Simulation summary

formula  system  functional  mean Fermi velocity [10⁵ m/s]  energy relative to the unstrained cell [meV/atom]  uniaxial stress, positive in tension [GPa]
L10 NiCu  -1% axial strain in the [110] direction  optB88-vdW  2.807  0.277  -0.876